[ωB97M-V/SMD//B3LYP-D4 with no outer waters] the aqueous equilibrium [Ba(H2O)9]²⁺ + C6H5O7³⁻ ⇌ [Ba(C6H5O7)(H2O)5]⁻ + 4 H2O, ligand, in any protonation state: citrate (remark: this method missed its lab check; the method's mean absolute error on like measurements is 8.1 log units): log10 of the complex formation constant at 25 °C = 11.3, Δ_rG° at 25 °C = -64.7 kJ mol⁻¹